DFT results

HSE06 run on FeBiO4 in #109, (110) face, 9.7 Å film finished: net magnetic moment μ = 0.5 μ_B/atom